Calculated properties

When B on Se's site in MgZnSe2 (P-4m2) (an ordered alloy) is calculated with DD-RSH-CAM, the ZPL for capture of a valence-band hole (initial charge state -1) is 2.09 eV, the Franck–Condon shift for hole capture at charge -1 is 0.66 eV, the mean energy of the phonons coupled to hole capture by a centre of charge -1 is 28 meV, the lower limit on the Huang–Rhys factor for hole capture by a center of charge -1 is 23.7, the classical barrier for nonradiative hole capture in charge state -1 is 0.77 eV and the emission peak energy for radiative hole capture in charge state -1 is 1.43 eV. When a-Ni$_{54}$Al$_{36}$N$_{10}$ (rapid quench from the liquid, moments initialised ferromagnetically) is calculated with GGA-PBEsol (remark: a learned potential made the glass), the mean absolute magnetic moment per atom is 0.00 Bohr magnetons and the maximum atomic magnetic moment magnitude is 0.11 Bohr magnetons. When yttrium-doped tetragonal Hf$_{0.25}$Zr$_{0.75}$O$_{2}$ (space group P42/nmc) with Y on 6.25% of its cation sites and compensating vacancies on 1.56% of its O sites (zero external stress, random alloy modelled by one Zr$_{23}$Hf$_{7}$Y$_{2}$O$_{63}$ SQS) is calculated with r²SCAN (remark: the same calculation in r2SCAN+rVV10 missed its lab check), the energy relative to the polar orthorhombic Pca2_1 phase is 15.2 meV per formula unit. When gaseous WCl5(NHtBu) (name: (tert-butylamido)pentachlorotungsten) is calculated with ωB97M-V//ωB97X-D3(BJ) (remark: not checked against measurements; far from the other functionals), the vertical electron affinity (VEA) is 3.71 eV, the electron affinity E(optimized neutral) − E(optimized anion) is 3.98 eV and the vertical electron detachment energy of the anion is 4.17 eV. We ran HSE06-D3(BJ)//r²SCAN+rVV10 on the ligand transfer F* + TiCl4 → Cl* + TiFCl3, which hands Cl to a top Al atom (originally bonded to 3 O and 3 F; already with 2 Cl in place of as many F) on fluorinated α-Al2O3(0001), with 15.3 F per nm² (1.37 nm² cell) (remark: not checked against measurements; a state may be metastable) and found that its E$_{rxn}$ for the most stable form of the surface found, isolated reactants to isolated products is 1.06 eV. When an O atom (neighbours In at 2.06 Å (which has 5 O), In at 2.15 Å (6 O), In at 2.28 Å (6 O), In at 2.42 Å (6 O)) in amorphous In-Ga-O with In:Ga = 2:1 (quenched structure 8, no defects, broadening of 1 eV, energy axis shifted so the ZnO peak matches experiment) is calculated with r²SCAN with half a core hole (remark: such values missed their lab check; a learned potential made the glass), the O K-edge absorption onset at a cross section of 0.25 Mb is 531.42 eV, the centroid energy of the O K-edge absorption spectrum between 528 and 548 eV is 538.10 eV, the O K-edge XAS peak position (1st of 4 peaks) is 533.3 eV, the energy position of oxygen K-edge XANES peak 2 of 4 is 535.5 eV, the O K-edge XANES peak position (peak 3 of 4) is 538.8 eV and the X-ray absorption peak energy E$_{p}$ (O K edge, 4th of 4 peaks) is 541.0 eV. We ran r²SCAN with half a core hole on an O atom (of a hydroxyl; neighbours Zn at 1.94 Å (which has 4 O), Zn at 2.05 Å (4 O), Zn at 2.07 Å (4 O); H at 1.003 Å; 1.0 Å from the defect) at interstitial H (charge +1; as a hydroxyl; nearest metals Zn at 2.4 Å, Zn at 2.4 Å, Zn at 2.6 Å, Zn at 2.8 Å and Zn at 2.8 Å) in amorphous Ga-Zn oxide (Ga:Zn = 1:5) (remark: such values missed their lab check; a learned potential made the glass; includes a lasting rearrangement of the glass) and found that its chemical shift of the O K absorption edge onset vs. the same atom with the defect absent is 1.98 eV and its ΔE$_{centroid}$ (O K-edge XAS, relative to the same atom without the defect) is 1.37 eV. When a C atom (in C2H5Zn; bonded to 3 H and C) of the adsorbed product of the step O-H* + ZnEt2 → O-ZnEt* + C2H6 on (0001) surface of β-Si$_{3}$N$_{4}$ with OH and NH coverages of 6.0 and 6.0 nm⁻² (surface coverage 0.67 nm⁻²) is calculated with PBEsol ΔSCF on r²SCAN+rVV10 geometries (remark: its lab check passed, but had no case like this; the surface is metastable, as it has a lower form; the product may have lower forms), the C 1s BE (vs. E$_{vac}$ of the adsorbate-free surface, one-point calibration to experiment) is 290.05 eV. We ran harmonic transition-state theory on RPBE//rev-vdW-DF2 on adsorbed CH$_{3}$CH(CH$_{3}$)OH → adsorbed CH$_{3}$C(CH$_{3}$)OH + adsorbed H on Rh(111) bearing 2.5 Me-amd ligands per nm² (1.57 nm² cell, Me-amd: N,N'-dimethylacetamidinate) (remark: any barrier to entering the layer is left out; may be too fast, as any rise to the separated fragments isn't counted) and found that its decadic logarithm of the reactive sticking coefficient at 300 °C in the absence of blocking by the layer is -22.3. We ran r²SCAN on diffusion of the interstitial O along the coincidence interface of NiAl(110) with Ta-terminated WC-type TaN(0001) (13:20 lattice match, 16.1° rotation, strains of 1.5% and -0.6% in TaN) (remark: this method missed its lab check; an idealized interface) and found that its defect segregation energy, E$_{seg}$, from the NiAl bulk to the boundary (negative for attraction) is -2.54 eV. We ran DFT-LDA on polar orthorhombic (Pca21) HfO$_{2}$ with Si on 3.12% of the cation sites and Sn on 3.12% of the cation sites (zero external stress, one special quasi-random Hf$_{30}$SiSnO$_{64}$ cell, domain-wall-free switching with interchange of the spacer and polar layers) (remark: the same calculation in r2SCAN+rVV10 missed its lab check; another path to the same state is lower; real films switch at far lower fields) and found that its intrinsic E$_{c}$ from the steepest slope of the path (forward) is 16.8 MV/cm and its backward-switching intrinsic E$_{c}$, from the steepest gradient of the energy–polarization path is 15.6 MV/cm. We ran r²SCAN with semicore states on an O atom (bonded to 4 Ga at 1.84 to 2.22 Å) in amorphous Ga$_{2}$O$_{3}$ (defect-free quenched configuration #8) (remark: such values missed their lab check; a learned potential made the glass) and found that its ¹⁷O quadrupolar coupling constant C_Q is -3.36 MHz. When the band of the Si-O stretch of OH bonded to Si (mixed with the motion of the slab's own bonds; the lower in wavenumber of 2 such; 2 modes per cell) at the reacting site before the step O-HfCl3* + O → O-HfOCl2* + Cl (earlier: HfCl4 binds at O-H and loses Cl as HCl) on (101)-oriented alpha-cristobalite SiO$_{2}$ with 4.9 Q3 Si-OH surface sites per nm² (simulation cell of 1.6 nm²) is calculated with r²SCAN+rVV10 (remark: not checked against measurements), the per-cell infrared absorption intensity for light polarized normal to the surface is 160 km/mol. We ran r²SCAN on the C$_{\mathrm{O}}$–Cl$_{\mathrm{O}}$ center in baddeleyite (zirconia) (charge +3, on the O site with 3 Zr at 2.05 to 2.16 Å, atom: Cl with 6 Zr at 2.45 to 3.30 Å and 8 O at 2.74 to 3.09 Å, part of the defect) and found that its ground-state Bader charge of Cl is -0.72 e. When a wurtzite Al$_{0.67}$Sc$_{0.33}$N(0001) capacitor with short-circuited W(110) electrodes (8 cation planes thick, ordered alloy with zigzag chains of the rarer cation, bcc W strained to fit the film, abrupt single-domain model, with 1 N added for each outermost cation at its top interface, polarized toward the top interface) is calculated with r²SCAN+rVV10 (remark: not checked against measurements), the out-of-plane electric field E$_{z}$ inside the film (negative if antiparallel to P) is 5.2 MV/cm. When the Mg$_{\mathrm{C}}$–V$_{\mathrm{C}}$ center in cubic diamond (carbon) (charge -3, spin 1/2, about Ci symmetry, nucleus: C with 4 C at 1.53 to 1.55 Å, 4.45 Å from the atom with the most spin, mean of 2 alike) is calculated with HSE, the smallest-magnitude principal value of the ¹³C hyperfine tensor is 7.54 MHz, the ¹³C hyperfine tensor eigenvalue with the second-largest absolute value is 7.57 MHz, the A(¹³C) principal value (largest in magnitude) is 11.8 MHz and the core contribution to A$_{iso}$(¹³C) is -1.30 MHz.